Cr21Fe2C6 (Fm-3m) | r2SCAN | nearest-neighbour bond length d(Cr–C) 2.09 Å | distance between nearest chromium atoms 2.40 Å | nearest-neighbour bond length d(Cr–Fe) 2.41 Å
ClGdH<sub>2</sub>O<sub>2</sub> (Pnma, no. 62) | r²SCAN+rVV10 | nearest-neighbour bond length d(O–H) 0.97 Å | nearest-neighbour bond length d(Gd–O) 2.35 Å | nearest-neighbour bond length d(H–Cl) 2.45 Å
CePdSe<sub>3</sub>Y (Cmcm, no. 63) | r2SCAN | nearest-neighbour bond length d(Pd–Se) 2.55 Å | nearest-neighbour bond length d(Y–Se) 2.87 Å | nearest-neighbour bond length d(Ce–Se) 2.96 Å
Rh<sub>4</sub>Ru (I4/m, no. 87) | r2SCAN | distance between nearest rhodium atoms 2.66 Å | nearest-neighbour bond length d(Ru–Rh) 2.68 Å
C<sub>26</sub>H<sub>38</sub>CuN<sub>4</sub>O<sub>8</sub> (P1, no. 1) | r²SCAN+rVV10 | nearest-neighbour bond length d(H–C) 1.07 Å | nearest-neighbour bond length d(C–O) 1.23 Å | nearest-neighbour bond length d(N–C) 1.33 Å | nearest-neighbour bond length d(Cu–O) 1.93 Å
Ti2RhAl (I4/mmm) | r2SCAN | nearest-neighbour bond length d(Rh–Al) 2.59 Å | nearest-neighbour bond length d(Ti–Rh) 2.66 Å | distance between nearest titanium atoms 2.78 Å
Sc3AlSi2 (Immm) | r2SCAN | nearest-neighbour bond length d(Al–Si) 2.71 Å | nearest-neighbour bond length d(Sc–Si) 2.76 Å
AuGa<sub>2</sub>Pt<sub>2</sub> (P4/mbm, no. 127) | r2SCAN | nearest-neighbour bond length d(Pt–Ga) 2.55 Å | distance between nearest gold atoms 2.83 Å